DFT results

Within hybrid DFT (HSE06), Hf_Ti (8-fold site) in hexagonal Ti5NiSb3 (P63/mcm) (site fraction 1/20) is found to have a mean density of states in a window of roughly ±0.4 eV centred on E_F of 0.457 states/eV per atom.
Within PET-MAD-S 1.6 (machine-learned potential), the (1 0 0) orthorhombic ordered Cd0.8Hg0.2S surface (Imm2) (film thickness 8.3 Å) is found to have a surface energy of 0.40 J/m2.
Pb_Pd in CsCl-type PdCu (site fraction 1/16) was studied in r²SCAN+SOC (remark: doubtful: it includes the strain energy of another functional's geometry), where its substitutional energy equals 0.23 eV.
tetragonal SrScPd2Al (I-4m2) was studied in HISS, where its mean density of states in a window of roughly ±0.4 eV centred on E_F equals 0.520 states/eV per atom.
Within WC, the (1 1 0) monoclinic SrBiBS4 surface (C2/m) (film thickness 11.2 Å) is found to have an electron affinity (EA) of 3.44 eV.
Within DFT (PBEsol), monoclinic Ba3SrPt4In8 (Cm) is found to have a theoretical density of 9.034 g/cm3, a ⟨d_NN⟩ of 2.869 Å, an a of 9.023 Å, a b-axis lattice constant of 15.98 Å, a c-axis lattice parameter of 6.037 Å and a lattice angle β of the conventional cell of 111.8 °.
Hf_Al^0 (site 1 of 4) in monoclinic Hf3WAl8 (Cm) (36-site supercell) was studied in DFT (PBEsol), where its mean density of states in a window of roughly ±0.4 eV centred on E_F equals 0.499 states/eV per atom.
tetragonal Sc2TaV5Ru8 (I4/mmm) was studied in hybrid DFT (HSE06), where its mean density of states in a window of roughly ±0.4 eV centred on E_F equals 0.738 states/eV per atom.
Within DFT-LDA, Cd_Li (6-fold site) in monoclinic Li2CrCl4 (C2/c) (site fraction 1/8) (remark: not the ground state) is found to have a net μ_spin per cell of 17 μB and a highest spin magnetic moment among all atomic sites of 3.941 μB.
Within optB88-vdW, hexagonal Pt12HfIn7 (P-6m2) (two dopants in close proximity) (remark: doubtful: it includes the strain energy of another functional's geometry) is found to have a pair interaction energy (negative = attractive) of -0.392 eV.
Within DFT (r2SCAN), Li_i^0 in orthorhombic NiAl2O4 (Imma) (28-site supercell) (remark: doubtful: two programs disagree under PBEsol) is found to have a calculated largest E_g near the Fermi energy of 1.246 eV and a calculated gap between the highest occupied and lowest unoccupied levels of 1.246 eV. In the lab, undoped NiAl2O4 (spinel, Fd-3m) shows an optical gap of 3.34 eV (ceramic, 298 K, UV-Vis absorption).
the (1 0 0) orthorhombic Ta2Si surface (Pnma) (film thickness 6.7 Å) was studied in DFT-LDA, where its calculated electronic band gap equals 0.00 eV. When bulk Ta2Si (I4/mcm) is measured, the band gap is 0 eV (metallic, no gap).
Within EAM (force field), monoclinic FeCo3Pt4Ni6 (Pm) is found to have a G_H of 57.10 GPa, an E_VRH of 154.9 GPa, a maximum zone-centre vibrational frequency of the computational cell of 291.2 cm⁻¹, a ΔH_mix relative to Co2Pt2Ni3 (R-3m) and Fe2Pt2Ni3 (R-3m) of -1.622 meV/atom, a ν_VRH of 0.356 and an isotropic aggregate V_P of 4.356 km/s.
Within PBEsol+D3(BJ), triclinic Al5Ga3N4P4 (P1) (remark: doubtful: it includes the strain energy of another functional's geometry) is found to have a ΔH_mix relative to Ga2NP (Cm) and Al2NP (Cm) of 36.33 meV/atom.
Within hybrid DFT (HSE06), the (0 0 1) orthorhombic Hf2ZnC surface (Cmcm) (film thickness 6.7 Å) is found to have a work function of 4.01 eV.
Within r²SCAN+SOC, MoPt2Cu (P4/mmm) is found to have a calculated electronic band gap of 0.00 eV.
Within M06, trigonal Sr3Al2MoO9 (P-3m1) (remark: doubtful) is found to have a calculated largest E_g near the Fermi energy of 3.460 eV.
SrTiVO5 (C2/c) was studied in DFT (r2SCAN), where its a equals 6.719 Å, its b-axis lattice constant equals 9.226 Å and its c-axis lattice parameter equals 7.217 Å.
Within DFT (r2SCAN), rhombohedral Eu3B2O6 (R-3c) is found to have a highest spin magnetic moment among all atomic sites of 6.803 μB.
Within DFT (r2SCAN), rhombohedral BaRh2Zn (R3m) is found to have a heat of formation of -0.32 eV per atom.
the (11-20) rhombohedral CuIrS2 surface (R-3m) (film thickness 14.3 Å) was studied in HSE12s (remark: doubtful: it includes the strain energy of another functional's geometry), where its surface energy equals 1.13 J/m2.
Ca substituting for Sr in orthorhombic SrSnO3 (Pnma) (1 in 8) was studied in DD-RSH-CAM+SOC, where its calculated largest E_g near the Fermi energy equals 5.026 eV and its calculated gap between the highest occupied and lowest unoccupied levels equals 5.026 eV. Experiment gives undoped SrSnO3 (Pnma) a band gap of 4.16 eV.
Within PET-OMat-S (machine-learned potential), VCr2 (Cmcm) is found to have an average volume per atom of 12.1 Å³ per atom.
The (101) surface of AuAl (P4/nmm) (8.8 Å film) was studied in rMS-RPBEl, where its calculated electronic band gap equals 0.00 eV. In experiments on bulk AuAl (monoclinic B31, P21/m), the band gap is 0 eV (metallic, no gap).